Computed values

LiAg2Cd (Fm-3m), (110) surface, 11.7 Å film by r2SCAN+D3(BJ) (remark: doubtful: it includes the strain energy of another functional's geometry) => specific surface energy 1.0 J/m2
β-copper aluminum dioxide(100) surface, t_film = 10.4 Å by DFT (PBEsol) => specific surface energy 1.0 J/m2
Mo2Ga5(100) surface (P4/mbm), t_film = 9.1 Å by PET-OMat-S (machine-learned potential) => specific surface energy 1.3 J/m2
YAlSi(100) surface (Cmcm), t_film = 8.0 Å by DFT (PBEsol) => specific surface energy 1.4 J/m2
YSc2N3(010) surface (Immm), t_film = 9.4 Å by DFT (PBE) => specific surface energy 1.0 J/m2
MoSiC2(11-20) surface (P3m1), t_film = 6.2 Å by vdW-DF (remark: doubtful: it includes the strain energy of another functional's geometry) => specific surface energy 1.9 J/m2
thenardite-type disilver sulfate(001) surface, t_film = 6.1 Å by LAK (remark: doubtful: it includes the strain energy of another functional's geometry) => specific surface energy 0.5 J/m2
gold sesquioxide(010) surface (Fdd2), t_film = 6.4 Å by DFT (PBE) (remark: doubtful: it includes the strain energy of another functional's geometry) => specific surface energy 1.3 J/m2
L12 Pd3Fe(111) surface (Pm-3m), t_film = 11.0 Å by MEAM (force field) => specific surface energy 1.8 J/m2
PdHfO3(11-20) surface (R-3), t_film = 5.5 Å by r2SCAN meta-GGA (remark: doubtful: it includes the strain energy of another functional's geometry) => specific surface energy 0.3 J/m2
potassium tetrafluoropalladate(II) (I4/mmm), (001) facet, t_film = 6.4 Å by PET-MAD-S 1.6 (machine-learned potential) => specific surface energy 0.2 J/m2
LiCaMg2 (P4/mmm), (110) surface, 7.7 Å film by DFT (PBEsol) => specific surface energy 0.7 J/m2